Calculated properties

SnSi6C7 (R3), neutral Si vacancy (site 2 of 2), 28-atom cell, from the pure elements; r2SCAN; formation energy 7.53 eV
trigonal HfCo2NiSi5 (P3m1), neutral N interstitial (N_i), relative to the pure elements, supercell of 36 atoms; r2SCAN+rVV10; formation energy -1.36 eV
triclinic InGaAl4Sb6 (P1), neutral Sb-on-Al antisite (Sb_Al) (site 2 of 4), relative to the pure elements, supercell of 24 atoms; LDA (remark: doubtful: it includes the strain energy of another functional's geometry); formation energy 1.47 eV
tetragonal La2Au3AgAl4 (P-4m2), neutral Au-on-Al antisite (Au_Al) (site 2 of 3), relative to the pure elements, supercell of 30 atoms; SOGGA (remark: doubtful: it includes the strain energy of another functional's geometry); formation energy 0.84 eV